| Formula | Symmetry | Case | Method | Remark | Electron affinity [eV] |
|---|---|---|---|---|---|
| orthorhombic Pb4Se3Te(100) | Imm2 | d_slab = 15.5 Å | r²SCAN | - | 3.76 |
| orthorhombic Zn2NI(100) | Pnma | d_slab = 9.5 Å | HISS | - | 3.95 |
| monoclinic Ag5Te2Se(110) | C2/c | d_slab = 8.7 Å | HSE06 | - | 5.40 |
| YNbIr2Sb2 | Pmn21 | (010) surface, 9.0 Å film | TASK | - | 2.62 |
| RbI3 | Pnma | (010) surface, 13.1 Å film | HISS | - | 3.66 |
| monoclinic Na2CN2(010) | C2/m | d_slab = 14.8 Å | PBEsol | - | 1.44 |
| monoclinic Al2Si2O7(010) | C2/m | d_slab = 12.2 Å | vdW-DF3-opt2 | - | 3.19 |
| Hf2Pt2S3Se5 | - | v_Se⁰ center (site 2 of 3) in a sheet, 36-atom host supercell | PBEsol | doubtful | 4.81 |
| orthorhombic KPdH(100) | Cmcm | d_slab = 13.6 Å | PBEsol | - | 2.72 |
| NbS3-I | - | two-dimensional crystal, 1L | rev-vdW-DF2 | - | 4.74 |
| Cd2HgTe3 | Cmc21 | (010) surface, 11.9 Å film | rev-vdW-DF2 | - | 4.30 |
| orthorhombic AgPS(100) | Pnma | d_slab = 17.7 Å | r²SCAN | - | 4.42 |